PBE+D3 run on AgHZnP2O7 (P-1, No. 2) (remark: doubtful) finished: hole effective mass (harmonic mean over directions) = 6.769 m_e
PBEsol run on Al3BN4 (Pm) finished: hole effective mass (harmonic mean over directions) = 0.822 m_e
PW91 run on ZnSnO3 (zinc tin trioxide) (R3c, No. 161), under biaxial strain of -3.6% in the (0001) plane, other dimensions fixed finished: hole effective mass (harmonic mean over directions) = 1.765 m_e
PBE+D3(BJ) run on Sr3SiSe (P3m1, No. 156), at p = 2 GPa finished: hole effective mass (harmonic mean over directions) = 0.394 m_e
r²SCAN run on ordered Hf0.75Zr0.25O2 (P1, No. 1), strained +4.5% in shear between [010] and [001] (remark: doubtful) finished: hole effective mass (harmonic mean over directions) = 2.677 m_e
r²SCAN+rVV10 run on h-boron nitride, at p = 1 GPa (remark: doubtful) finished: hole effective mass (harmonic mean over directions) = 0.965 m_e
vdW-DF-cx run on BiIn2GaO6 (R3, No. 146) finished: hole effective mass (harmonic mean over directions) = 2.719 m_e
rev-vdW-DF2 run on PbSnO2 (Pma2, No. 28), (001) plane strained biaxially by -1% finished: hole effective mass (harmonic mean over directions) = 1.220 m_e, strain-induced change in total energy = 1.498 meV per atom, direction-averaged in-plane stress σip (positive for tension) = -1.049 GPa
PBE run on LiZnP (lithium zinc phosphide) (F-43m, No. 216), [110] axis strained uniaxially by +1.5% finished: hole effective mass (harmonic mean over directions) = 0.221 m_e, strain-induced change in total energy = 1.249 meV per atom, uniaxial stress (tension positive) = 1.786 GPa
vdW-DF run on Zn3GeO4 (R3m, No. 160) (remark: doubtful) finished: hole effective mass (harmonic mean over directions) = 5.284 m_e
PBE+D3(BJ) run on Hf3S4Se2 (Cm), +1% biaxial strain in the (010) plane, other dimensions held finished: hole effective mass (harmonic mean over directions) = 0.299 m_e, strain-induced change in total energy = 1.182 meV per atom, direction-averaged in-plane stress σip (positive for tension) = 0.932 GPa
PBEsol run on lonsdaleite (carbon) (P6_3/mmc, No. 194) finished: hole effective mass (harmonic mean over directions) = 0.456 m_e [experiment: C (diamond, Fd-3m): hole mass 1.1 m_e (single crystal, effective mass from Hall data, natural p-type, Hall measurements)]
r²SCAN run on Pb2MgSe2Te (P-3m1, No. 164) finished: hole effective mass (harmonic mean over directions) = 0.230 m_e
PBE run on beta-plumbous fluoride, (001) plane strained biaxially by -2.4% finished: hole effective mass (harmonic mean over directions) = 3.761 m_e, strain-induced change in total energy = 7.537 meV per atom, direction-averaged in-plane stress σip (positive for tension) = -2.573 GPa
PBEsol run on YScAl2O6 (Imm2, No. 44) finished: hole effective mass (harmonic mean over directions) = 1.127 m_e
PBE run on GaP (gallium monophosphide) finished: hole effective mass (harmonic mean over directions) = 0.198 m_e [experiment: hole mass 0.67 m_e (sphalerite)]
PBEsol run on ordered W0.25Mo0.75O3 (Pm, No. 6), [100] axis strained uniaxially by -1.2% finished: hole effective mass (harmonic mean over directions) = 1.695 m_e
GLLB-SC run on ordered In0.8Al0.2P (Imm2, No. 44) finished: hole effective mass (harmonic mean over directions) = 0.232 m_e
PBEsol run on AlBP2 (P3m1, No. 156), under biaxial strain of +2% in the (0001) plane, other dimensions fixed finished: hole effective mass (harmonic mean over directions) = 0.423 m_e, strain-induced change in total energy = 9.365 meV per atom, direction-averaged in-plane stress σip (positive for tension) = 4.612 GPa
PBE+D3(BJ) run on WMo3S6Se2 (Pm, No. 6), [010] axis strained uniaxially by +0.5% finished: hole effective mass (harmonic mean over directions) = 0.741 m_e, strain-induced change in total energy = 0.246 meV per atom, uniaxial stress (tension positive) = 1.032 GPa
PBE+D3(BJ) run on ordered WS1.75Se0.25 (P3m1, No. 156), at p = 0.5 GPa finished: hole effective mass (harmonic mean over directions) = 0.788 m_e
PBEsol run on KH2PO3S (Cm, No. 8), under biaxial strain of +1% in the (010) plane, other dimensions fixed (remark: doubtful) finished: hole effective mass (harmonic mean over directions) = 8.237 m_e
PBEsol run on SrSc2HfO6 (R32) finished: hole effective mass (harmonic mean over directions) = 0.814 m_e
PBE run on MgZn2O3 (P3m1, No. 156), (0001) plane strained biaxially by +1.5% finished: hole effective mass (harmonic mean over directions) = 0.819 m_e, strain-induced change in total energy = 3.423 meV per atom, direction-averaged in-plane stress σip (positive for tension) = 2.921 GPa
r²SCAN+D3(BJ) run on SiPCl (P1), -1.6% uniaxial strain along [001] finished: hole effective mass (harmonic mean over directions) = 0.406 m_e, strain-induced change in total energy = 2.429 meV per atom, uniaxial stress (tension positive) = -1.683 GPa
PBE run on La3LuO6 (R-3) (remark: doubtful) finished: hole effective mass (harmonic mean over directions) = 2.304 m_e
r²SCAN run on ordered AlP0.5As0.5 (Pmn2_1, No. 31) (remark: doubtful) finished: hole effective mass (harmonic mean over directions) = 0.458 m_e
r²SCAN run on PbSrHf2O6 (P-6m2), on the lattice of PbSrPt2O6 (remark: doubtful) finished: hole effective mass (harmonic mean over directions) = 1.411 m_e
PBE run on InAlN2 (P3m1) finished: hole effective mass (harmonic mean over directions) = 0.447 m_e
PBE run on Cd3BeSe2Te2 (P3m1, No. 156) finished: hole effective mass (harmonic mean over directions) = 0.252 m_e
PBEsol run on In2Au2O3S3 (C2, No. 5) finished: hole effective mass (harmonic mean over directions) = 0.783 m_e
PBEsol run on Ba2SrTi3O9 (Pm, No. 6), (001) plane strained biaxially by -1.2% finished: hole effective mass (harmonic mean over directions) = 1.178 m_e, strain-induced change in total energy = 2.663 meV per atom, direction-averaged in-plane stress σip (positive for tension) = -2.861 GPa